First-principles data

Formula	Symmetry	System	Method	Remark	Result
HgZnSe2	#160	-	MACE-MPA-0 (machine-learned potential)	without LO-TO splitting	top zone-centre optical mode 208 cm^-1
SrZrO3	Pnma	-1% biaxial strain in the (001) plane	r²SCAN	-	min. optical phonon freq. at Γ (imag. as negative) 91.94 cm^-1; orientationally averaged electronic relative permittivity εr,∞ 4.249; n_avg (long-wavelength limit, mean over directions) 2.061
TaMnIr2	#119	-	r²SCAN	not the ground state	DOS within ~0.2 eV of EF 0.789 states/eV per atom; Fermi-surface average of vF 3.007 10⁵ m/s; electron spin polarization in an energy window around EF 24.37 %; largest atomic spin magnetic moment 3.573 μ_B
NaCuHgSnSe4	#82	-	HISS	-	computed minimum vertical band gap 1.430 eV
GaAl6Sb7	#160	-	r²SCAN	-	density ρ 4.375 g/cm^3; average nearest-neighbor distance ⟨dNN⟩ 2.671 angstrom; lattice parameter a 4.366 angstrom; unit-cell parameter c 74.77 angstrom; average distance from the Sb site to its 4 nearest neighbors 2.672 angstrom
In5As4Sb	#119	-	AM05	-	volume 29.7 Å^3/atom
BiInS2	#160	-	PET-OMat-S (machine-learned potential)	-	polycrystalline shear modulus in the Voigt-Reuss-Hill approximation 10.56 GPa; E_Hill 27.62 GPa; elastic stiffness constant C11 51.39 GPa; elastic stiffness constant C12 18.29 GPa; elastic stiffness constant C13 14.07 GPa; elastic stiffness constant C33 29.47 GPa
Ta5In3	Cmmm	-	HSE	-	computed bandgap energy 0.00 eV
Li2ZnGeTe4	#121	-	GGA-PBEsol	-	min. optical phonon freq. at Γ (imag. as negative) 44.97 cm^-1
Ba2CaNbO6	C2/m	-	HISS	-	DOS within ~0.2 eV of EF 0.611 states/eV per atom
Ba4In5GaSi2	#44	-	r²SCAN	doubtful: two programs disagree under PBEsol	density ρ 5.298 g/cm^3; Ga–neighbour distance averaged over the 3 closest atoms 2.617 angstrom
CsInF3	#225	-	GGA-PBEsol	-	min. optical phonon freq. at Γ (imag. as negative) -46.59 cm^-1